DFT-r2SCAN run on Bi3SbTe6 (space group P2_1/m), zirconium replacing bismuth (site 2 of 3), sublattice concentration 1/12 finished: substitutional energy = -1.69 eV
DFT-HSE06 run on intermetallic Nb12MoAl3 (space group Pmmm), mercury replacing aluminum (site 1 of 2), sublattice concentration 1/6 finished: substitutional energy = 1.02 eV
DFT-HSE06 run on Ti2Pt9Pd (space group P4/mmm), Ag substituting for Pt (site 2 of 4), 1 in 18 (remark: doubtful: it includes the strain energy of another functional's geometry) finished: substitutional energy = 1.09 eV
OFR2 run on Y3SeS2 (space group P-3m1), scandium replacing yttrium (next to 6 S), sublattice concentration 1/12 (remark: doubtful: it includes the strain energy of another functional's geometry) finished: substitutional energy = 0.51 eV
SevenNet-l3i5 (machine-learned potential) run on intermetallic Ta2AuAl (space group Immm), platinum replacing gold, sublattice concentration 1/9 (remark: doubtful: it relaxed to a cell whose proportions differ from the given one's by over 8%) finished: substitutional energy = -0.84 eV
PET-OMat-S (machine-learned potential) run on VCr4Al (space group F-43m), Mn substituting for Cr, 1 in 16 finished: substitutional energy = -0.25 eV
DFT-HSE06 run on AuCuTeSe3 (space group P2_1/m), niobium replacing tellurium, sublattice concentration 1/4 (remark: doubtful: it includes the strain energy of another functional's geometry) finished: substitutional energy = 2.33 eV
optB88-vdW run on WMoSTe3 (space group P3m1), antimony replacing sulfur (next to 3 Mo), sublattice concentration 1/6 (remark: doubtful: it includes the strain energy of another functional's geometry) finished: substitutional energy = 1.83 eV
DFT-r2SCAN run on Ti2AlC MAX phase (space group P6_3/mmc), ruthenium replacing titanium, sublattice concentration 1/16 finished: substitutional energy = 1.33 eV
DFT-HSE06 run on thortveitite-type Sc2Si2O7, rhodium replacing scandium, sublattice concentration 1/8 (remark: doubtful: it includes the strain energy of another functional's geometry) finished: substitutional energy = 8.21 eV
DFT (LDA) run on intermetallic Ti4NbAl11 (space group P4mm), tantalum replacing niobium, sublattice concentration 1/4 (remark: doubtful: it includes the strain energy of another functional's geometry) finished: substitutional energy = 0.21 eV
DFT-r2SCAN run on ruthenium iridium oxide RuIrO4 (space group Cmmm), nitrogen replacing oxygen (next to 2 Ir and 1 Ru), sublattice concentration 1/16 finished: substitutional energy = 2.18 eV
DFT-r2SCAN run on SrPt4In (space group F-43m), Al substituting for In, 1 in 4 finished: substitutional energy = 0.27 eV
r²SCAN+rVV10 run on Sc4GaN5 (space group I4/mmm), Ti substituting for Sc (site 2 of 2), 1 in 20 (remark: doubtful: it includes the strain energy of another functional's geometry) finished: substitutional energy = 0.44 eV
rVV10 run on VSn2TaSe8 (space group P2/m), Te substituting for Se (next to 1 Sn and 2 Ta), 1 in 16 finished: substitutional energy = 0.41 eV
DFT-r2SCAN run on intermetallic Pt3Ni5 (space group Cmmm), palladium replacing platinum (next to 8 Ni and 4 Pt), sublattice concentration 1/12 finished: substitutional energy = 0.26 eV
MS1 run on Nb3In (space group Pm-3n), V substituting for In, 1 in 8 (remark: doubtful: it includes the strain energy of another functional's geometry) finished: substitutional energy = -0.19 eV
optB86b-vdW run on Zr2PtNiGe4 (space group Pm), Ga substituting for Ge (next to 2 Ni and 1 Pt), 1 in 16 (remark: doubtful: it includes the strain energy of another functional's geometry) finished: substitutional energy = -0.12 eV
DFT-PBEsol run on Y6PAs5 (space group C2/m), zirconium replacing yttrium (site 1 of 2), sublattice concentration 1/18 finished: substitutional energy = 0.74 eV
DFT-PBEsol run on Ti2Rh (space group I4/mmm), Ta substituting for Ti, 1 in 18 finished: substitutional energy = 0.43 eV
r²SCAN+D3(BJ)-ATM run on scandium rhodium gallium silicide Sc3RhGa3Si2 (space group P31m), zirconium replacing scandium, sublattice concentration 1/9 finished: substitutional energy = 0.33 eV
rVV10 run on HfTiSe4 (space group P2/m), Sb substituting for Ti, 1 in 4 finished: substitutional energy = 2.97 eV
DFT-r2SCAN run on magnesium cobalt chromium sulfide MgCoCrS4 (space group Imma), vanadium replacing chromium, sublattice concentration 1/4 finished: substitutional energy = -0.14 eV
DFT-HSE06 run on scandium carbide Sc2C (space group P-3m1), iron replacing scandium, sublattice concentration 1/18 (remark: doubtful: the cells may be in different spin or electronic states, so their differences needn't come from the stated change) finished: substitutional energy = 1.43 eV